DFT results

AsSeU (I4/mmm, tetragonal) | PBEsol | lowest optical phonon at the zone centre (negative if imaginary) 63.72 cm⁻¹
Al₃La₂Ni₄Si (P4̄m2, tetragonal) | PET-OMat-S (machine-learned potential) | lowest optical phonon at the zone centre (negative if imaginary) 47.20 cm⁻¹
BrCl₂Li₂Rb (Immm, orthorhombic) | SevenNet-l3i5 (machine-learned potential) | lowest optical phonon at the zone centre (negative if imaginary) -95.36 cm⁻¹
Hg₃Se₅TeZn₃ (P3m1, trigonal) | PBEsol | lowest optical phonon at the zone centre (negative if imaginary) 16.73 cm⁻¹
CoFe₄Si₂ (R3̄m, rhombohedral) | MACE-MPA-0 (machine-learned potential) | lowest optical phonon at the zone centre (negative if imaginary) 132.1 cm⁻¹
AsKMgO₄ (I4̄, tetragonal) | HSE06 | lowest optical phonon at the zone centre (negative if imaginary) 89.63 cm⁻¹
Hg₂S₇Zn₅ (I4̄m2, tetragonal) | PBEsol | lowest optical phonon at the zone centre (negative if imaginary) 16.54 cm⁻¹
Ni₂PtSc₃ (P4/mmm, tetragonal) | PBEsol | lowest optical phonon at the zone centre (negative if imaginary) 79.77 cm⁻¹